Computed values

Formula	Space group	Method	Maximum acousto-optical figure of merit n⁶p²/(ρv³) for longitudinal sound waves [10⁻¹⁵ s³/kg]	Brillouin figure (n⁷p²/ρv)_max [10⁻⁹ m² s/kg]	Orientation-averaged dn/dp [10⁻³ per GPa]	Maximum stress-optic coefficient [per TPa]
SnMgCu<sub>2</sub>Te<sub>4</sub>	No. 121	r2SCAN+rVV10	167.46	2830	-36.67	35.86
scheelite-type ReNaO<sub>4</sub>	-	r2SCAN+rVV10	15.54	291	19.93	8.29
Nb<sub>6</sub>Cd<sub>3</sub>O<sub>11</sub>	No. 164	r2SCAN+rVV10	133.77	3325	-10.34	19.69
AlNa<sub>3</sub>F<sub>6</sub>	No. 14	r2SCAN+rVV10	0.26	10.4	2.33	1.34